formula  space group  case  theory  remark  result
La2MgGe2  P4/mbm  neutral antisite Ge on the Mg sublattice, 30 atoms per supercell  r2SCAN+SOC  -  electronic DOS in a window of about ±0.4 eV centered on the Fermi energy 0.351 states/eV per atom
Cr3C2  Cmcm  substitutional Si impurity at the C site (6-fold site), sublattice concentration 1/12  HSE06 hybrid DFT  doubtful: the run may have ended in a false, metastable or unconverged electronic or spin state  electronic DOS in a window of about ±0.4 eV centered on the Fermi energy 0.489 states/eV per atom
RuYSi  P4/nmm  neutral Ru self-interstitial, 24 atoms per supercell  SCAN+rVV10  -  electronic DOS in a window of about ±0.4 eV centered on the Fermi energy 0.572 states/eV per atom
α-Ti  P63/mmc  Pd substituting for Ti, 1 in 36  r2SCAN+rVV10  -  electronic DOS in a window of about ±0.4 eV centered on the Fermi energy 1.144 states/eV per atom
FeVTa2  P4/mmm  substitutional Zn impurity at the Fe site, sublattice concentration 1/8  r2SCAN+rVV10  doubtful  electronic DOS in a window of about ±0.4 eV centered on the Fermi energy 0.847 states/eV per atom; spin polarization around the Fermi energy 10.23 %; M_tot per cell 3.265 μB; maximum local spin moment 1.522 μB
Sn3In5  P4/mmm  substitutional Pb impurity at the Sn site (site 1 of 2), with 16.7% lead  vdW-DF  -  electronic DOS in a window of about ±0.4 eV centered on the Fermi energy 0.488 states/eV per atom
ZnCa3  Cmcm  substitutional Hf impurity at the Ca site (6-fold site), sublattice concentration 1/18  r2SCAN meta-GGA  -  electronic DOS in a window of about ±0.4 eV centered on the Fermi energy 0.967 states/eV per atom
Ni  Fm-3m  W substituting for Ni, 1 in 27  r2SCAN meta-GGA  doubtful  electronic DOS in a window of about ±0.4 eV centered on the Fermi energy 1.129 states/eV per atom; M_tot per cell 16.08 μB